Al3Ga3P4As2 (Pmm2, orthorhombic)
functional: PET-MAD-S 1.6 (machine-learned potential)
lowest zone-centre optic mode frequency (negative when imaginary): 68.29 cm-1
mean phonon thermal conductivity κph at a temperature of 300 K: 25.59 W/(m K)
average κL at 300 K (isotopically pure): 26.00 W/(m K)

MnNi3Ga2 (P-3m1), +1.5% biaxial strain in the (0001) plane, other dimensions held
functional: SevenNet-0 (machine-learned potential)
lowest zone-centre optic mode frequency (negative when imaginary): 63.73 cm-1

K2PdSe2 (Immm)
functional: PBEsol
lowest zone-centre optic mode frequency (negative when imaginary): 64.41 cm-1

bismuth sulfoiodide (C2/m, monoclinic)
functional: HSE06+D3(BJ)
lowest zone-centre optic mode frequency (negative when imaginary): 41.34 cm-1

calcium orthogermanate (Ama2, orthorhombic)
functional: PBEsol
lowest zone-centre optic mode frequency (negative when imaginary): 58.82 cm-1
average electronic part of the relative permittivity: 3.576
long-wavelength refractive index n∞ averaged over polarisation directions: 1.891

HfTi2S6 (P-31m), -1% biaxial strain in the (0001) plane
functional: r2SCAN+D3(BJ)
lowest zone-centre optic mode frequency (negative when imaginary): 73.38 cm-1

V2NbTa3C6 (P3m1, trigonal)
functional: PBEsol
lowest zone-centre optic mode frequency (negative when imaginary): 78.40 cm-1

MoSiGe (P3_212, trigonal), at 3 GPa
functional: r2SCAN
lowest zone-centre optic mode frequency (negative when imaginary): 156.1 cm-1

YSrBaAsO6 (F-43m, cubic)
functional: r2SCAN
lowest zone-centre optic mode frequency (negative when imaginary): 42.18 cm-1
average electronic part of the relative permittivity: 3.972
long-wavelength refractive index n∞ averaged over polarisation directions: 1.993
Δn (ne − no): 0.000

Ba4SiGeO8 (Pmn21), at 8 GPa
functional: rigid-ion Morse (force field)
lowest zone-centre optic mode frequency (negative when imaginary): -68.44 cm-1

InNaAg2Br4 (P2/m, monoclinic), on the lattice of K2NaInBr4
functional: HSE06
lowest zone-centre optic mode frequency (negative when imaginary): -63.17 cm-1

PbAl4Co5 (P4/mmm, tetragonal)
functional: r2SCAN
lowest zone-centre optic mode frequency (negative when imaginary): 35.93 cm-1